Crystal & Case & Theory & Energy of substitution [eV] \\
\hline
inverse Heusler Fe2CoGe & Al atom occupying a Co lattice site (Al_Co), 1 in 8 & PBEsol & 0.78 \\